Computed values

Q: What does transition-state theory on rev-vdW-DF2//r2SCAN+rVV10 give for the reaction Ru(EtCp)(NC4H4) → Ru(EtCp)* + NC4H4* (Ru(EtCp)(NC4H4) = (ethylcyclopentadienyl)(pyrrolyl)ruthenium) at a full inhibitor layer of butanethiol (bound by BuSH → C4H9S* + ½ H2; 5.7 per nm²) on bare Ru(0001) (1.57 nm² cell, gas at 10 Pa) (remark: not checked against measurements; from a constrained structure, not a true saddle; the inhibitors move aside, over an unknown barrier; with estimated vibrations)?
A: The log10 of the rate constant from the adsorbed state in s⁻¹ at 250 °C is -44.2.

Task: estimate the ωB97X-D3(BJ) result for the transition state of the gas-phase ligand exchange MoCl5 + SiH3N(CH3)2 → Mo(N(CH3)2)Cl4 + SiH3Cl (on the doublet surface).
Answer: breaking molybdenum–chlorine bond distance 2.51 Å, bond order (Mayer) of the Mo–Cl bond undergoing cleavage 0.62, breaking silicon–nitrogen bond distance 2.07 Å, bond order (Mayer) of the Si–N bond undergoing cleavage 0.53, r(Mo–N) for the bond being formed 2.12 Å and BO_Mayer(Mo–N) of the forming bond 0.65